Computed values

We ran PBE0@PBE on HfGeO4 [I41/a] (at 20 GPa) and found that its calculated electronic band gap is 7.47 eV. When TaNbSe5 [Cm] is calculated with PBE, the cell volume per atom is 32.2 Å3/atom. In experiments on TlCl (CsCl type, Pm-3m), the longitudinal speed of sound is 2.271 km/s (298 K, Hill average from single-crystal constants, ultrasonic pulse) and the transverse speed of sound is 1.159 km/s (298 K, Hill average from single-crystal constants, ultrasonic pulse). In experiments on TlCl (Pm-3m), the Poisson's ratio is 0.33. In experiments on TlCl (cubic, Pm-3m), the Debye temperature is 126 K (single crystal). We ran PBEsol+SOC on TlCl [Fm-3m] and found that its νH is 0.356, its vL (polycrystal) is 2.312 km/s, its transverse sound velocity vt of the polycrystalline aggregate is 1.093 km/s and its θD from the mean sound velocity is 115.9 K. When Sc2TaNbO8 [P2] is calculated with MACE-MPA-0+D3(BJ) (machine-learned potential) (remark: without LO-TO splitting), the highest Γ-point phonon frequency is 806 cm^-1.